α-cristobalite SiO₂(101) surface with OSiMe3 and OH densities of 2.4 and 2.4 nm⁻², reaction O-H* + AlMe3 → O-AlMe2* + CH4 (first ligand exchange), simulation box cross-sectional area: 1.63 nm2 by rev-vdW-DF2//r²SCAN+rVV10 (remark: r2SCAN+rVV10 missed its lab check on barriers) => activation barrier (from the adsorbed state) 0.46 eV, transition-state energy (relative to the separated reactants) -0.36 eV, reverse barrier (from the adsorbed products) 1.49 eV